Simulation summary

- gas-phase dissociative electron attachment e⁻ + ZnH(NMe2) → ZnH + NMe2⁻: CCSD(T)//ωB97X-D3(BJ) (remark: not checked against measurements) thermochemical threshold at 0 K 2.70 eV
- CHC(ads) → C2(ads) + H(ads) on Ni-terminated δ-Ni2Si(100) (axes b < a < c): rev-vdW-DF2 C-H bond length in the transition state (breaking bond) 1.72 Å, imaginary frequency of the transition state (magnitude, rigid slab) 702 cm⁻¹, net atomic Bader charges summed over the adsorbate in the transition state -1.19 e, ΔE_ZPE‡ for the forward reaction -0.12 eV
- methylated amorphous SiO2 (a model of SiOCH), with 2.8 Si-CH3 and 1.4 OH per nm², reaction OH* + OctSH → C8H17S* + H2O (OctSH = 1-octanethiol), 2.90 nm² cell, gas at 10 Pa: transition-state theory on rev-vdW-DF2//r²SCAN+rVV10 (remark: this method missed its lab check on sticking probabilities; one patch of a glass that a learned potential made; the slab may have a lower form) Arrhenius activation energy of the surface reaction starting from the adsorbed state at 250 °C 1.46 eV, log10 k_fwd (k_fwd in s⁻¹, adsorbed reactant) at 250 °C -2.9, decadic logarithm of the reverse reaction rate constant, k in s⁻¹, at 250 °C 6.2, decadic logarithm of the reaction probability per incident molecule at 250 °C -14.7
- CH3OH* + O* → CH3O* + OH* step on the (111) surface of Mo: harmonic transition-state theory on RPBE//rev-vdW-DF2 common logarithm of the rate constant of the back reaction in s⁻¹ per site, at 300 °C and unit coverages 8.4
- 4H-SiC, F substituting for C neighboring a C vacancy, 4H polytype, charge +1, on the C site with 4 Si at 1.89 Å and the C site with 4 Si at 1.88 to 1.90 Å, atom: Si with 1 F at 1.64 Å, 2 C at 1.83 Å and 1 Si at 2.43 Å, 1.6 Å from the defect: HSE06 ΔSCF on r²SCAN geometries (remark: such values missed their lab check; the frozen core may make Si's shifts 10 to 20% too large) Si 2p XPS chemical shift vs. the equivalent site in the defect-free crystal 0.62 eV, Si 2p XPS chemical shift vs. the mean of all silicon sites in the defect-free crystal 0.64 eV
- amorphous In-Ga-Zn oxide (In:Ga:Zn = 2:1:1), Zn atom (bonded to 4 O at 1.94 to 2.05 Å), defect-free, quenched sample 6: DFT (r2SCAN) (remark: such values missed their lab check; a learned potential made the glass; the sign means little, as η is near 1) nuclear quadrupole coupling constant C_Q of ⁶⁷Zn -21.9 MHz, asymmetry η_Q of the quadrupole coupling tensor 0.95
- hydrogenated amorphous silicon carbonitride (SiCN:H) with 21% H (modelled as Si46N32C26H28), one CO molecule, at one cell's bottleneck, centred 1.66 Å from the nearest atom of the undisturbed glass, closest contact C to H 1.96 Å: rev-vdW-DF2 on r²SCAN+rVV10 geometries (remark: not checked against measurements; the glass is a bond-switching model; for the intact gas, which may also react with the glass; the gas reacts beyond the saddle) overall permeation barrier along the optimal minimum-energy path (MEP) through the glass, referenced to the isolated gas species 1.51 eV, energy barrier for diffusion along the easiest path through the glass (highest point minus lowest-energy site) 1.82 eV
- gaseous CH3I, name: iodomethane: ωB97M-V//ωB97X-D3(BJ) vertical IE 9.38 eV, ionization energy (adiabatic) 9.31 eV
- rutile TiO2 with 1 Mg for Ti and 2 Ta for Ti in 8 formula units, lowest arrangement found, stress-free, space group Imm2, the ideal rutile cell's axes a ≤ b, single domain at 0 K and fixed strain: DFT (LDA) (remark: the same calculation in r2SCAN+rVV10 missed its lab check; functionals disagree on how polar it is; the cell is polar, so this may be a frozen ferroelectric's response; undoped rutile TiO2 comes out much too soft) dielectric constant along c between fields of ±1 MV/cm 130, induced polarization along c at 1 MV/cm 11.38 μC/cm2, energy storage density at 1 MV/cm along c 5.40 J/cm³
- reaction Ru(C2H5)Cp(CO)2(g) → Ru(s) + 3/2 C2H4(g) + 2 C2H2(g) + 2 CO(g): CCSD(T) with measured sublimation enthalpies ΔH_rxn(298 K) 5.55 eV
- Sc-doped wurtzite GaN with Sc on 33.3% of cation sites, (0001) film, -2% biaxial strain, one Ga32Sc16N48 SQS: DFT (r2SCAN) (remark: not checked against measurements) a-axis lattice parameter 3.238 Å, cell length c 5.310 Å
- amorphous Al2O3 with 7.2 OH per nm², reaction SiH3Cl → SiH3* + Cl*, 1.11 nm² cell: r²SCAN+rVV10 (remark: not checked against measurements; a product has no bond to the surface, and might desorb; one patch of a glass that a learned potential made; the slab has a lower form) reaction energy before product desorption, relative to the separated reactants, with the surface annealed -1.07 eV
- Al at the Cu(111)/TaN(0001) coincidence interface with Ta-terminated WC-type TaN, 1 solute per 0.66 nm², 4:3 surface unit cell match, twist angle 30°, TaN strain -0.6% and -0.6%: DFT (PBEsol) (remark: the same calculation in r2SCAN missed its lab check; an idealized interface, with no sites tried inside the TaN; the conductor would break within itself first) solute-induced change in the work of separation per solute atom in the Rice-Wang model, solute on the TaN side after fracture (negative = embrittling) 0.79 eV
- the aqueous equilibrium [SbF2(OH)(H2O)2] ⇌ [SbF2(OH)2]⁻ + H2O + H⁺: ωB97M-V/SMD//B3LYP-D4 with no outer waters and a literature proton hydration energy (remark: this method missed its lab check; the method's mean absolute error on like measurements is 4.1 log units) acid dissociation constant (pKa) at 25 °C 2.7, standard-state reaction Gibbs free energy (25 °C) 15.3 kJ/mol
- gaseous CH2=CHCN, name: acrylonitrile: r²SCAN-D4//ωB97X-D3(BJ) (remark: this method's mean absolute error is over its lab check's limit) vertical IE 10.71 eV
- B adlayer on the Pt(111) surface, periodic surface cell of 1.29 square nanometres: rev-vdW-DF2 (remark: the surface itself rearranges; may be far too high, as forms that rebuild the surface were set aside) mean energy of formation per adsorbate from BH3(g) and H2(g) at 7.0 per nm² -1.75 eV, mean energy of formation per adsorbate from BH3(g) and H2(g) at 9.3 per nm² -1.66 eV, mean energy of formation per adsorbate from BH3(g) and H2(g) at 14.8 per nm² -1.33 eV, mean energy of formation per adsorbate from BH3(g) and H2(g) at 21.8 per nm² -1.12 eV, mean energy of formation per adsorbate from BH3(g) and H2(g) at 23.3 per nm² -1.03 eV
- amorphous InGaZnO4 quenched at 3 K/ps, O atom (bonded to 4 In at 2.09 to 2.39 Å), no defects, quench #3: DFT (r2SCAN) (remark: such values missed their lab check; a learned potential made the glass) electric quadrupole coupling constant C_Q of the O-17 nucleus 2.43 MHz, asymmetry η_Q of the quadrupole coupling tensor 0.69
- amorphous GaZnO_x (Ga/Zn = 1/1), H atom (neighbours Ga at 1.60 Å (which has 3 O), Zn at 2.03 Å (4 O); nearest O at 2.52 and 2.71 Å) at an O vacancy holding one H (charge 0; as H on metal; the missing O was bonded to 2 Ga and 1 Zn; nearest metals Zn at 1.9 Å, Ga at 1.9 Å, Ga at 2.3 Å, Zn at 3.3 Å and Ga at 3.3 Å): HSE06 on r²SCAN geometries (remark: a learned potential made the glass; this form is never the stable one in HSE06) N_s↑ − N_s↓ in the atom's PAW sphere 0.002 electrons
- La5B2N6 (C2/m), r2SCAN structure, axes b < c < a: r²SCAN + Boltzmann transport with a constant relaxation time (remark: this method missed its lab check on Hall coefficients for a constant mean free path; so anisotropic that a polycrystal's value can lie far from the mean) directionally averaged low-field Hall coefficient R_0 at T = 295 K -23.2 ×10⁻¹⁰ m³/C
- aqueous cleavage of the Si-N bond of SiF2-NH in the ring SiF2NH(SiH2NH)2 (a cluster model of silicon nitride) by water, pure water, 3 explicit water molecules added, via the associative pathway: LC-ωPBE-D3(BJ)/SMD//B3LYP-D4 (remark: this method missed its lab check) relative free energy ΔG of the adduct INT3 at 25 °C with the separated reactants as reference 2.1 kJ/mol, Gibbs free energy of the fourth transition state (Si-N bond cleavage) relative to the separated reactants at 25 °C 11.8 kJ/mol, G(product complex) − G(separated reactants) at 25 °C -40.1 kJ/mol
- Mo((CH3)3CN)2(CH3NCH2)(N(CH3)2) adsorbed on Si-terminated Mo5Si3(110): optB88-vdW//rev-vdW-DF2 (remark: the same calculation in rev-vdW-DF2 missed its lab check) energy of formation from Mo(s), CH4(g), NH3(g) and H2(g) 8.30 eV
- amorphous HfAl2O5, reaction Al-O + NH3 → Al-NH2 + H-O of one molecule with one Al-O bond, at one 1.79 Å bond picked as typical, with the attacked Al bonded to 4 O, and the leaving O to 1 Al and 2 Hf at angles of 120° and 128° to the bond: r²SCAN on r²SCAN+rVV10 geometries (remark: barely checked against measurements; a learned potential made the glass; other bonds change too; probably about 0.2 eV too low, to judge by coupled cluster on molecules; the search is unsure in glasses with a metal; includes the molecule's move from another atom, where it may react more easily; the attacked bond doesn't fully break; a higher saddle may lie on the way) E_act with respect to the molecule's most favorable state next to the bond 2.56 eV
- gas-phase ion-pair formation e⁻ + GeMe(OMe)3 → GeMe(OMe)2⁺ + OCH3⁻ + e⁻: r²SCAN-D4//ωB97X-D3(BJ) (remark: not checked against measurements) thermochemical threshold at 0 K 8.93 eV
- antipolar orthorhombic (Pbca) Hf0.5Zr0.5O2 with Si on 9.38% of the cation sites, stress-free, one quasi-random Zr15Hf14Si3O64 cell: HSE06 on r²SCAN+rVV10 geometries (remark: not checked against measurements) calculated band-gap energy (counting any defect levels) 5.2 eV